Calculated properties

gaseous Zr(SiMe3)(OMe)3⁻, doublet, anion of: trimethoxo(trimethylsilyl)zirconium by ωB97X-D3(BJ) (remark: the ion is at best metastable) => lowest Hirshfeld spin population on any one OMe ligand 0.03, highest Hirshfeld spin population among the individual methoxo ligands 0.05